DFT results

| Crystal | Space group | Method | Atomisation energy per atom [eV/atom] |
|---|---|---|---|
| KHTe | P21/m, #11 | AFQMC | 2.482 |
| ordered InTe0.5S0.5 | P1, #1 | AFQMC | 3.142 |